DFT results

Q: What does r²SCAN give for barium hexafluoronickelate(IV) (R-3m, no. 166)?
A: The bulk modulus K is 59 GPa.

Task: estimate the r²SCAN+rVV10 result for HgB<sub>2</sub>O<sub>3</sub>F<sub>2</sub> (C2, no. 5).
Answer: bulk modulus K 100 GPa

Q: What does r²SCAN+rVV10 give for HfGeF<sub>8</sub> (Cccm, no. 66)?
A: The bulk modulus K is 44 GPa.

Q: What does r²SCAN give for Li<sub>2</sub>CuNbO<sub>4</sub> (Cmcm, no. 63) (NM calculation)?
A: The bulk modulus K is 54 GPa.

Q: What does GGA-PBE give for tetragonal HoRu2Ge2 (No. 139)?
A: The bulk modulus K is 138 GPa.

Task: estimate the r²SCAN result for CmHfTa<sub>3</sub>C<sub>5</sub> (P6<sub>3</sub>mc, no. 186).
Answer: bulk modulus K 261 GPa

Task: estimate the GGA-PBE result for wurtzite-stannite Cu<sub>2</sub>MgSiS<sub>4</sub>.
Answer: bulk modulus K 73 GPa

Q: What does r²SCAN give for L12 yttrium trialuminide (Pm-3m, no. 221)?
A: The bulk modulus K is 82 GPa.

Task: estimate the GGA-PBE result for sodium orthothioborate (R32, no. 155).
Answer: bulk modulus K 17 GPa

Task: estimate the r²SCAN result for TiBeSi (P-6m2).
Answer: bulk modulus K 141 GPa

Q: What does r²SCAN+rVV10 give for Ta<sub>3</sub>As<sub>2</sub>O<sub>10</sub>F (C2, no. 5)?
A: The bulk modulus K is 63 GPa.

Q: What does r²SCAN give for ScMgNi (Cmcm, no. 63)?
A: The bulk modulus K is 65 GPa.

Q: What does r²SCAN+rVV10 give for Ba(OH)Br·2H<sub>2</sub>O (P4/nmm, no. 129)?
A: The bulk modulus K is 31 GPa.

Q: What does r²SCAN give for GdB<sub>2</sub>C<sub>2</sub> (P4/mbm, no. 127)?
A: The bulk modulus K is 181 GPa.

Q: What does r²SCAN+rVV10 give for tetragonal BaTiN2 (No. 129)?
A: The bulk modulus K is 117 GPa.

Q: What does r²SCAN give for OsSeS (Pca2<sub>1</sub>, no. 29)?
A: The bulk modulus K is 188 GPa.